First-principles data

RPBE gives an isolated Au adatom at the A-type step (square microfacet) of Ru(0001) (remark: the same calculation in r2SCAN+rVV10 missed its lab check on barriers) a diffusion barrier for hops on the terrace above the step of 0.096 eV, a diffusion barrier for hopping along the lower step edge of 0.336 eV, a downhill hopping barrier across the step, from the upper edge of 0.176 eV and a step-edge (Ehrlich–Schwoebel) barrier for interlayer hopping, descent saddle minus terrace saddle of 0.008 eV.
hybrid DFT (HSE06) predicts that Ge on Zr's site next to Sr on Zr's site in monoclinic ZrO2 in P21/c (charge -1, spin 1/2, about C1 symmetry, nucleus: O with 1 O at 2.12 Å and 3 Zr at 2.13 to 2.16 Å, with the most spin) (remark: this charge is never the stable one) has an atomic p spin population ρp (PAW sphere) of 0.431 electrons.
PBEsol on rescaled r2SCAN geometries gives Cl trapped at a vacancy of B in NbB2 in P6/mmm (remark: not checked against measurements; the real crystal is probably full of vacancies, unlike this ideal one; the small cell strains the interstitial, raising its energy) a log₁₀ cv for 50% Cl trapping at 100 °C (cv in vacancies per host atom) of -47.3, a log₁₀ cv for 50% Cl trapping at 400 °C (cv in vacancies per host atom) of -26.7 and a log₁₀ cv for 50% Cl trapping at 800 °C (cv in vacancies per host atom) of -17.1.
ωB97M-V with measured sublimation enthalpies predicts that the reaction 1/2 [RhCl(CO)2]2(g) + 1/12 B2H6(g) → Rh(s) + 1/6 BCl3(g) + 2 CO(g) + 1/2 HCl(g) (remark: this method missed its lab check) has a ΔH(298 K) of reaction of 0.32 eV.
PBEsol on HSE06 geometries predicts that Ca on Y's site next to Ge on Y's site in cubic Y2O3 in Ia-3 (charge +2, spin 1, on the Y site with 6 O at a mean 2.28 Å and the Y site with 6 O at a mean 2.28 Å, about C1 symmetry, nucleus: Ca with 6 O at 2.30 to 2.68 Å, part of the defect, 2.38 Å from the atom with the most spin) (remark: the isotropic part lacks core polarization) has an isotropic ⁴³Ca hyperfine coupling a of 1.18 MHz and an anisotropic ⁴³Ca hyperfine constant b (A∥ = a + 2b) of -0.03 MHz.
DD-r2SCAN gives Al on C's site next to a vacancy of C in C in Fd-3m (net spin 2 μB at charge -1 and 1 μB at charge -2) a generalized coordinate change ΔQ, charge states -1/-2 of 0.60 amu^½ Å and a largest shift in atomic position between the relaxed -1 and -2 charge states of 0.10 Å.
transition-state theory with Eckart tunneling on CCSD(T)//ωB97X-D3(BJ) predicts that the gas-phase protolysis AlH(CH3CH(CH3)O)(CH3) + H2 → AlH2(CH3CH(CH3)O) + CH4 (remark: the same calculation in ωB97M-V missed its lab check on rates) has a log10(k∞/cm³ molecule⁻¹ s⁻¹) at 100 °C of -31.0, a log10(k∞/cm³ molecule⁻¹ s⁻¹) at 200 °C of -27.1, a log10(k∞/cm³ molecule⁻¹ s⁻¹) at 300 °C of -24.5 and a log10(k∞/cm³ molecule⁻¹ s⁻¹) at 400 °C of -22.6.
r2SCAN on HSE06 geometries gives a nearest-neighbor La_Hf–Zr_Hf pair in monoclinic HfO2 in P21/c (charge +2, spin 3/2, about C1 symmetry, nucleus: O with 1 Zr at 2.10 Å, 2 Hf at 2.10 to 2.24 Å and 1 O at 2.31 Å, 8.02 Å from the atom with the most spin) a ¹⁷O quadrupolar coupling constant CQ of -6.35 MHz and a spin-up minus spin-down electron count in the atom's Voronoi cell of 0.403 electrons.
PBEsol ΔSCF on r2SCAN+rVV10 geometries gives a C atom (in C5H16NSi2; bonded to 3 H and Si; one of 5 alike) of reacted SiMe3(NHSiMe3) (split into C5H16NSi2 (on Pt) and CH3 (on Pt)) on bare Pt(111) (coverage 0.94 per nm²) (remark: its lab check passed, but had no case like this; other products may be lower) a C 1s BE (vs. EF, one-point calibration to experiment) of 283.60 eV.
hybrid DFT (HSE06) gives a nearest-neighbor Ca_Ga–Cl_O pair in beta-Ga2O3 (charge +2, spin 1, on the Ga site with 4 O at a mean 1.84 Å and the O site with 3 Ga at a mean 1.91 Å, about C1 symmetry, nucleus: Ga with 6 O at 1.88 to 2.07 Å, 3.89 Å from the atom with the most spin) (remark: the isotropic part lacks core polarization) a smallest-magnitude principal value of the ⁶⁹Ga hyperfine tensor of -48.8 MHz, a middle principal value of A(⁶⁹Ga) by magnitude of -49.8 MHz and a gallium-69 hyperfine parameter along the principal axis of strongest coupling of -52.5 MHz.
r2SCAN on HSE06 geometries predicts that a nearest-neighbor C_O–Y_Al pair in α-Al2O3 in R-3c (charge +1, spin 1/2, about C1 symmetry, nucleus: O with 4 Al at 1.84 to 1.99 Å, 2.49 Å from the atom with the most spin) (remark: a lower, rearranged state exists) has a ¹⁷O quadrupolar coupling constant CQ of 2.39 MHz and a spin-up minus spin-down electron count in the atom's Voronoi cell of 0.062 electrons.
harmonic transition-state theory on RPBE//rev-vdW-DF2 gives the reaction Ta((CH3)3CN)(N(CH3)2)3(NH2)* → Ta((CH3)3CN)(N(CH3)2)3* + NH2* on N-terminated ε-TaN(10-11) a log10 kf(200 °C) in s⁻¹ of 7.5, a log10 kf(300 °C) in s⁻¹ of 8.2, a log10 kf(400 °C) in s⁻¹ of 8.7 and a base-10 logarithm of the per-site reverse rate constant in s⁻¹ at 300 °C and unit coverages of -2.1.
hybrid DFT (HSE06) predicts that a nearest-neighbor Bi_Si–Pt_Si pair in Si (charge 0, spin 1/2, about Cs symmetry, nucleus: Si with 4 Si at 2.35 to 2.36 Å, 3.47 Å from the atom with the most spin) (remark: the ground state is unsure; the isotropic part lacks core polarization) has a ²⁹Si principal hyperfine coupling constant (smallest in magnitude) of -17.7 MHz, a ²⁹Si A-tensor principal component of second-largest magnitude of -19.3 MHz and a silicon-29 hyperfine interaction along the principal axis of strongest coupling of -27.9 MHz.
HSE06 on r2SCAN geometries gives an O atom (bonded to 2 Ga and 1 Zn; 2.96 Å from the defect) at an O vacancy holding one H (charge -1; as H on metal; the missing O was bonded to 1 Ga and 2 Zn; nearest metals Ga at 1.7 Å, Zn at 2.0 Å, Zn at 2.3 Å, Zn at 2.8 Å and Ga at 3.6 Å) in amorphous Ga-Zn-O with Ga:Zn = 1:1 (remark: such values missed their lab check; a learned potential made the glass; it may ionize in a larger cell; metals trap two of the electrons) a nuclear quadrupole coupling constant C_Q of ¹⁷O of 4.88 MHz.
r2SCAN on HSE06 geometries gives a nearest-neighbor Be_Si–Ti_Si pair in 4H-SiC (4H polytype, charge -1, spin 1/2, on the hexagonal site of Si and the quasi-cubic site of Si, about C1 symmetry, nucleus: Si with 4 C at 1.86 to 1.90 Å, 1.86 Å from the atom with the most spin, the 3rd highest in isotropic coupling's size of 3 such) a spin-up minus spin-down electron count in the atom's Voronoi cell of 0.002 electrons.
HSE06 ΔSCF on r2SCAN geometries predicts that a nearest-neighbor Be_Ga–Si_In pair in CuAu-type InGaAs2 (In and Ga in alternate (001) planes (the real alloy is mostly random), charge 0, atom: As with 1 Si at 2.40 Å, 1 Be at 2.41 Å, 1 Ga at 2.53 Å and 1 In at 2.65 Å, 2.4 Å from the defect) (remark: such values missed their lab check; one k-point can split like atoms by about 0.3 eV) has a binding-energy shift of the As 3d photoemission peak from its position in the defect-free material of 0.23 eV.
DFT-PBEsol predicts that random substitution of iridium by platinum in Ir in Fm-3m (defect-to-lattice-site ratio 25.0:100) has a Fermi-level DOS per atom of 1.1 states/(eV atom).
rev-vdW-DF2 predicts that SiH3CH3* on Si-terminated tetragonal MoSi2(112) with I* preadsorbed at 5.6 nm⁻² (surface cell area 1.24 nm²) (remark: the surface itself rearranges; the search may have missed a lower arrangement of the layer) has a d_C–H of the adsorbed species of 1.10 Å, a d_C–Si of the adsorbed species of 1.88 Å and a longest Si-H bond length in the adsorbate of 1.50 Å.
r2SCAN+rVV10 gives yttrium and hydrogen co-doped monoclinic Hf0.5Zr0.5O2 (P21/c) with cation-site and anion-site dopant fractions of 6.25% and 3.12% respectively (fully relaxed, single Hf15Zr15Y2O62H2 SQS) an effective CN of Y of 6.9, a mean bond length around Y of 2.241 Å, an effective CN of Hf of 6.7, a mean bond length around Hf of 2.126 Å, an effective CN of Zr of 6.7 and a mean bond length around Zr of 2.138 Å.
optB88-vdW on rev-vdW-DF2 geometries predicts that an ordered monolayer of the alkyne C8H6 (R-C≡CH → RCC* + ½ H2, R = phenyl) on clean (110) facet of RuAl (remark: not checked against measurements; r2SCAN+rVV10's magnetism here may be an artefact; a small difference, which magnifies errors) has a reaction energy per additional molecule as coverage goes from 3.19 to 3.99 nm⁻² (negative if favourable) of -2.9 eV.
HSE06-D3(BJ)//r2SCAN+rVV10 gives the etch step (*N)2SiF2 + HF(g) + HF(g) → (*N)SiF3 + *NH + HF(g) (HF breaking the Si-N back bond, with a second HF as the proton's relay; once the site has reacted with 1 HF; the site also has a dative bond to *NH2) on β-Si3N4(0001) with a NH2 coverage of 6.0 nm⁻² and a NH coverage of 6.0 nm⁻² (1.50 nm² surface cell) (remark: r2SCAN+rVV10 missed its lab check on barriers; a barrierless path may exist; a higher saddle may lie on the way; a lower path may exist; the saddle covers only a later part of the step) a forward activation barrier starting from the adsorbed reactant of 1.29 eV and an energy of the TS referenced to the separated reactants of -0.27 eV.
HSE06 (partly with r2SCAN force constants) + T-matrix and Boltzmann transport gives the point defect Pd_Mg in MgO (neutral charge state, spin moment 2 μB, defect density 1×10²⁰ cm⁻³) (remark: the same calculation in r2SCAN missed its lab check; leaves out scattering by the defect's spin or reorientation) an average inverse phonon lifetime due to defects at 2 THz of 1.4 ns⁻¹, an average inverse phonon lifetime due to defects at 3 THz of 10 ns⁻¹, an average inverse phonon lifetime due to defects at 4 THz of 78 ns⁻¹, an average inverse phonon lifetime due to defects at 6 THz of 130 ns⁻¹, an average inverse phonon lifetime due to defects at 8 THz of 46 ns⁻¹ and an average inverse phonon lifetime due to defects at 12 THz of 100 ns⁻¹.
LDA on r2SCAN+rVV10 geometries gives an orthorhombic (Pca2_1) Hf0.5Zr0.5O2(001) ferroelectric capacitor with Ta-terminated TaN(111) electrodes at zero bias (monodomain ordered-alloy film 8 cation layers thick, rock-salt TaN strained into registry with it, atomically sharp interfaces, cubic fluorite taken as zero polarization, H added to the top interface at 1/2 per outermost cation, Pup state (toward the top electrode)) (remark: the same calculation in HSE06 missed its lab check; an electrode reconstructed) a Schottky barrier for electrons ΦBn (P away from the contact) of 0.80 eV, an electron injection barrier at the electrode to which the polarization points of 0.83 eV, an EF − EV at the interface that the polarisation points away from of 3.21 eV and a depth of the valence-band maximum below the electrode Fermi level (P toward the interface) of 3.18 eV.
PBEsol on HSE06 geometries gives an O vacancy with added F (charge +1; 0.9 Å into the amorphous InGaZnO4 from the interface; nearest its centre are F at 0.0 Å, In at 2.1 Å and Zn at 2.1 Å) in a stack of amorphous HfO2 on amorphous InGaZnO4 (remark: atoms' shifts narrowly missed their lab check; one small model of the interface; includes a wider rearrangement of the stack) a defect-induced initial-state In 3d CLS of a single atom at 2.1 Å from the centre of the defect of 0.10 eV, a defect-induced initial-state Zn 2p CLS of a single atom at 2.1 Å from the centre of the defect of -0.15 eV, a defect-induced initial-state O 1s CLS of a single atom at 2.6 Å from the centre of the defect of 0.09 eV, a defect-induced initial-state O 1s CLS of a single atom at 2.7 Å from the centre of the defect of 0.01 eV, a defect-induced initial-state Hf 4f CLS of a single atom at 2.7 Å from the centre of the defect of -0.39 eV and a defect-induced chemical shift of the oxygen 1s binding energy (initial state, one atom, 3rd highest value among 3 environments at 2.9 Å from the defect centre) of 0.11 eV.
r2SCAN + T-matrix gives the point defect Sb_B in zinc-blende BN (net charge +2 e) (remark: not checked against measurements; the defect's scattering is probably a little low; a charged defect's resonance can depend on the cell's size) a lowest resonance frequency of phonon scattering from scattering phase shifts, sharp and broad resonances alike of 5.6 THz.
DFT-PBEsol predicts that the band of the rock of CH3 bonded to C (mixed with the C-C stretch of CH3 bonded to C; one mode per cell) at the reacting site before the step (O)2Hf(NEtMe)2* + H2O → (O)2Hf(NEtMe)(OH)* + HNEtMe (earlier: Hf(NEtMe)4 binds at O-H and loses NEtMe as HNEtMe, then the grafted group loses NEtMe as HNEtMe to another O-H) on amorphous SiO2 with 4.1 OH per nm² (1.5 nm² cell) (remark: not checked against measurements; one small patch, and a learned potential made the glass) has an IR intensity per cell from the dynamic dipole normal to the surface of 11 km/mol.
ωB97M-V/SMD//B3LYP-D4 gives the fifth transition state in the aqueous cleavage of the Si-N bond of Si(NHSiH3)(NH2)2-NHSiH3 (a cluster model of silicon nitride) by H2F3⁻ (3 further explicit waters, etchant at 1 mol/L, associative path; at this point: H transfer) a bond order (Wiberg) of the Si–N linkage to the departing fragment of 0.46, an intrinsic atomic orbital (IAO) charge on the Si center of 1.79 e and an IAO charge q(N) of the leaving atom of -0.95 e.
HSE06 on r2SCAN geometries predicts that Cd-doped 4H-SiC (P6₃mc, 1.3×10²¹ cm⁻³, 2.78% of Si sites substituted) (dopants: neutral and periodic, site: hexagonal, neighbors: 4 C, lattice: undoped r2SCAN, site symmetry: 3m, SOC: off) (remark: not checked against measurements; another form is close in energy, and other methods may prefer it) has an EC(doped) − EC(undoped) with the host cores aligned of 0.136 eV, a spectral weight PKm(k) of the conduction band edge state of 95 %, a projection of the CBM state onto Cd of 1.5 % and a spin splitting at the bottom of the conduction band (E_minority − E_majority) of 0.027 eV.
r2SCAN ΔSCF on HSE06 geometries predicts that a Zr atom (bonded to 1 H at 1.97 Å and 6 O at 2.04 to 2.25 Å; bonded to the added H; 2.9 Å into the amorphous ZrO2 from the interface) at interstitial H (charge -1; 2.0 Å into the amorphous ZrO2 from the interface) in a stack of a-ZrO2/a-Al2O3 stack (remark: atoms' shifts narrowly missed their lab check; one small model of the interface) has a Zr 3d chemical shift relative to the same atom in the absence of the defect of -0.25 eV.
r2SCAN+rVV10 + spin-orbit coupling gives OH occupying one tellurium site in suspended monolayer GaTe (remark: such values missed their lab check) a (+1/0) thermodynamic transition level above the valence band edge of 0.69 eV, a donor ionization energy (+1/0) of 1.02 eV, a CTL (+1/0) w.r.t. vacuum of -4.72 eV, an acceptor ionization energy (0/-1) of 1.10 eV, a (0/-1) thermodynamic transition level below the conduction band edge of 0.61 eV and a CTL (0/-1) w.r.t. vacuum of -4.31 eV.
r2SCAN with semicore states predicts that a Zn atom (bonded to 4 O at 1.94 to 2.03 Å) in amorphous indium gallium zinc oxide with an atomic ratio of In:Ga:Zn = 10:1:1 (non-defective cell, melt-quench realization 5) (remark: such values missed their lab check; a learned potential made the glass) has an electric quadrupole interaction constant C_Q(⁶⁷Zn) of 19.9 MHz.
DFT (r2SCAN) gives copper on the gallium sublattice at the Ga-core 30° Shockley partial dislocation in GaP in F-43m (Burgers vector 1/6⟨112⟩, line along ⟨110⟩, glide plane (111), core structure: glide set, with its core atoms paired along the line, one defect per 15.4 Å of line) (remark: not checked against measurements) a charge transition level ε(0/-2) at the dislocation core, relative to the bulk VBM of 1.30 eV, a (+1/0) transition level above the bulk valence band maximum for the defect in bulk material of 0.02 eV, a (0/-1) transition level above the bulk valence band maximum for the defect in bulk material of 0.19 eV and a (-1/-2) transition level above the bulk valence band maximum for the defect in bulk material of 0.63 eV.